First-principles data

(001)-oriented Ti₂TaW₂Mo₄ surface (space group C2/m), 13.4-Å-thick slab | DFT-r2SCAN | mean distance to the nearest neighbour: 2.672 Å | distance between the film's outermost nuclei: 11.16 Å | shortest distance between two atoms: 2.597 Å
SrPdIn (space group Pnma), (001) surface, 12.7 Å film | DFT-r2SCAN | mean distance to the nearest neighbour: 2.900 Å | distance between the film's outermost nuclei: 11.73 Å | shortest distance between two atoms: 2.698 Å
(001)-oriented scheelite RbReO₄ surface, 9.7-Å-thick slab | DFT-HSE06 | mean distance to the nearest neighbour: 1.928 Å | distance between the film's outermost nuclei: 8.506 Å | shortest distance between two atoms: 1.713 Å
(010)-oriented Zr₂IrPtSi₂ surface (space group Pmn2₁), 13.1-Å-thick slab | DFT-r2SCAN | mean distance to the nearest neighbour: 2.532 Å | distance between the film's outermost nuclei: 12.74 Å | shortest distance between two atoms: 2.340 Å